Task: estimate the r2SCAN result for RbBiO2 (C2/c, no. 15).
Answer: electronic permittivity by r2SCAN 3.70

Q: What does r2SCAN give for Ag4TeSe2 (P1)?
A: The electronic permittivity by r2SCAN is 14.33.

Q: What does r2SCAN give for pyrochlore Lu2Ti2O7 (Fd-3m)?
A: The electronic permittivity by r2SCAN is 5.47.

Task: estimate the r2SCAN result for Ca2Zr7O16 (R-3).
Answer: electronic permittivity by r2SCAN 4.48

Q: What does r2SCAN give for ordered Mg0.75Zn0.25Te (I-42m, no. 121)?
A: The electronic permittivity by r2SCAN is 5.55.

Q: What does r2SCAN give for Sc2O3 (R-3c, no. 167)?
A: The electronic permittivity by r2SCAN is 4.39.
When Sc2O3 (Ia-3) is measured, the electronic permittivity is 4 (from n squared).

Task: estimate the r2SCAN result for AgAsO2 (C2).
Answer: electronic permittivity by r2SCAN 4.05

Q: What does r2SCAN give for Ba3Tm4O9 (R32)?
A: The electronic permittivity by r2SCAN is 3.92.